First-principles data

We ran r²SCAN+rVV10 on HgMnCl4 (R-3m) (remark: the magnetic order is undecided) and found that its magnetic moment is 0.83 μB/atom.
We ran HSEsol on CdAlSbTe (R3m) and found that its formation energy from the elements is -0.39 eV atom⁻¹.
When Hf2ZrN4 (Pnma) is calculated with r²SCAN, the shear elastic modulus is 121 GPa and the E-modulus is 302 GPa.
When Ca2(CN2)F2 (P-3m1) is calculated with HSE06, the formation energy from the elements is -2.25 eV atom⁻¹.
We ran r²SCAN+rVV10 on Ag2GeSeS2 (011) (Imm2) (remark: perhaps lowered by a distortion) and found that its surface energy γ is 0.42 J m⁻².
We ran DD-RSH-CAM with spin-orbit coupling on YSb3S6 (P21/m) and found that its computed band gap is 1.57 eV.
When MgZr4N5 (I4/m) is calculated with LDA, the volume is 11.3 Å³/atom.
When AgAlTeSe (Cc) is calculated with r²SCAN, the clamped-ion permittivity ε∞ computed with the r2SCAN functional is 6.92.
We ran r²SCANh on Tl8Ti8W7TeO40F8 (C2) and found that its computed band gap is 4.07 eV.
When ordered Hf0.75Ti0.25O2 (112) (I-42m) is calculated with r²SCAN, the surface energy γ is 1.47 J m⁻².
We ran r²SCAN on Cs2AgVS4 (013) (Fddd) and found that its surface energy γ is 0.20 J m⁻².
When the (0001) surface of Nb2CAs MAX phase (P63/mmc) is calculated with RPA, on RPBE's structures, the E_ads^RPA(CO) is -1.82 eV.